## Th2OsTe [R-3m]
r²SCAN+rVV10 results
E_f: -0.94 eV atom⁻¹

## PmScSiO5 [P-1]
DFT (r2SCAN) results
atomic volume: 12.3 Å³/atom